First-principles data

binary-encounter-Bethe (BEB) theory on Hartree-Fock orbitals with an ωB97M-V threshold predicts that gaseous MnF3 (name: manganese trifluoride) (remark: not checked against measurements; its ionization threshold is unsure; Hartree-Fock's electronic state may differ from DFT's) has a σ_ion (total, electron impact, 15 eV) of 0.0375 Å², a σ_ion (total, electron impact, 20 eV) of 0.506 Å², a σ_ion (total, electron impact, 30 eV) of 2.17 Å², a σ_ion (total, electron impact, 50 eV) of 4.08 Å², a σ_ion (total, electron impact, 70 eV) of 4.97 Å² and a σ_ion (total, electron impact, 100 eV) of 5.49 Å². r²SCAN+rVV10 gives tetrakis(dimethylamido)hafnium adsorbed on a full inhibitor layer of ethanethiol (bound by EtSH → C2H5S* + ½ H2; 6.3 per nm²) on bare Ru(0001) (1.57 nm² cell) a d_min(N_molecule–H_inhibitor) of 2.59 Å, a height of the precursor's Hf relative to the undisturbed layer's topmost non-H atom of 3.6 Å and a Bader charge of the adsorbate of 0.02 e. r²SCAN+rVV10 gives Pca2₁ HfO2 with 6.25% Ce on the cation sites ((001) film at -2% biaxial strain, one quasi-random Hf30Ce2O64 cell, single domain, axis 1 the long one and 3 along the polarization as counted from fluorite) (remark: not checked against measurements) a stiffness matrix element C11 of 463 GPa, a stiffness matrix element C22 of 417 GPa, a stiffness matrix element C33 of 431 GPa, a stiffness matrix element C23 of 158 GPa, a stiffness matrix element C13 of 149 GPa and a stiffness matrix element C12 of 204 GPa. DFT-PBEsol gives Ru substituting for Al at the asymmetric 52.2° grain boundary (3 -4 0)/(2 -11 10) (Σ75) in CsCl-type RuAl (lowest arrangement found, 3.0 antisite atoms per nm²) (remark: not checked against measurements) a total segregation energy divided by the number of antisite atoms (from substitutional sites in bulk RuAl, negative if bound) of -0.75 eV.